Relaxed structures from a DFT study of the aqueous oxidation of the Si-Ge bond of SiH(GeH3)(OH)-GeH3 (a cluster model of SiGe) by H2O2 with HF; 3 further explicit waters, its parts already together, multistep oxidation

They can include metastable forms and fragments. Learned potentials proposed many of the starting structures.

The reactants' complex (1 F, 2 Ge, 17 H, 6 O and 1 Si atoms, singlet), relaxed in B3LYP-D4 in a continuum of water:
27
pbc="F F F"
O -0.198 0.958 1.111
Si 0.331 2.129 0.046
Ge -1.412 2.499 -1.549
Ge 2.363 1.497 -1.052
O -2.339 -1.493 0.659
O -2.636 -0.161 1.124
F 1.317 -1.007 1.859
O -0.612 -1.525 -1.446
O 1.569 -2.053 -0.252
O -0.849 -2.352 2.688
H 0.426 0.249 1.431
H 0.577 3.392 0.799
H -1.055 3.691 -2.462
H -2.761 2.804 -0.863
H -1.605 1.257 -2.445
H 2.939 2.714 -1.807
H 2.121 0.372 -2.078
H 3.427 1.006 -0.047
H -1.832 -1.895 1.427
H -1.748 0.291 1.089
H 0.71 -1.815 -0.781
H -0.621 -0.661 -1.887
H -1.277 -1.457 -0.712
H 2.322 -1.67 -0.736
H 1.494 -1.558 0.739
H -0.655 -3.302 2.688
H 0.004 -1.911 2.456

The products' complex (1 F, 2 Ge, 17 H, 6 O and 1 Si atoms, singlet), relaxed in B3LYP-D4 in a continuum of water:
27
pbc="F F F"
O -1.65 -0.476 -0.536
Si -0.725 -1.596 0.253
Ge -1.207 -1.371 2.579
Ge 2.021 -1.709 -1.363
O 0.881 -1.31 0.021
O -0.808 0.276 -2.942
F 0.805 2.282 -2.151
O -2.038 1.965 0.662
O 0.513 2.656 0.169
O 1.911 0.781 1.493
H -1.987 1.064 0.259
H -1.034 -2.948 -0.283
H -2.718 -1.522 2.855
H -0.461 -2.443 3.399
H -0.764 0.016 3.09
H 2.682 -0.375 -1.721
H 3.005 -2.737 -0.793
H 1.143 -2.275 -2.489
H -0.438 2.452 0.393
H -0.256 -0.424 -3.325
H -0.18 1 -2.711
H -2.184 1.807 1.607
H -1.383 -0.229 -1.471
H 0.677 2.446 -1.092
H 1.053 1.992 0.683
H 1.579 -0.019 1.021
H 1.562 0.698 2.394

The reactants' complex (1 F, 2 Ge, 17 H, 6 O and 1 Si atoms, singlet), relaxed in B3LYP-D4 in a continuum of water:
27
pbc="F F F"
O -0.2 -0.848 1.07
Si -1.688 -1.476 0.643
Ge -1.962 -1.581 -1.734
Ge -3.336 -0.053 1.626
O 1.981 -0.852 -1.689
O 2.019 -1.345 -0.338
F 2.498 2.188 1.818
O 0.294 1.802 1.001
O 3.916 0.106 0.807
O 0.452 1.435 -1.697
H 0.602 -1.087 0.529
H -1.823 -2.856 1.191
H -0.817 -2.355 -2.419
H -2.017 -0.166 -2.35
H -3.293 -2.287 -2.074
H -3.129 0.084 3.15
H -3.27 1.356 1.003
H -4.748 -0.625 1.379
H 1.407 -0.045 -1.636
H 2.76 -0.81 0.083
H 1.519 2.022 1.459
H 0.066 0.852 1.176
H 0.334 1.83 0.012
H 3.465 0.899 1.177
H 4.553 0.454 0.164
H 0.838 2.117 -2.27
H -0.42 1.241 -2.08

An intermediate (1 F, 2 Ge, 17 H, 6 O and 1 Si atoms, singlet), relaxed in B3LYP-D4 in a continuum of water:
27
pbc="F F F"
O -0.084 -1.922 1.303
Si -1.022 -0.428 -0.116
Ge -2.841 -1.98 -0.156
Ge 0.907 -0.911 -1.446
O -2.052 0.436 -2.438
O -1.765 0.898 -1.099
F -0.719 3.082 -1.335
O 1.902 2.63 -0.532
O 2.078 -0.887 2.442
O 1.814 1.783 2.072
H -0.666 -2.191 2.032
H -0.883 0.496 1.031
H -2.482 -3.218 -1.004
H -3.175 -2.47 1.27
H -4.109 -1.335 -0.755
H 1.06 0.109 -2.594
H 0.791 -2.318 -2.068
H 2.2 -0.876 -0.606
H -3.028 0.416 -2.438
H -1.161 2.184 -1.242
H 2.872 -1.182 1.971
H 0.994 2.805 -0.855
H 2.25 1.951 -1.129
H 0.74 -1.553 1.742
H 2.034 0.094 2.288
H 2.485 2.31 2.532
H 1.857 2.078 1.128
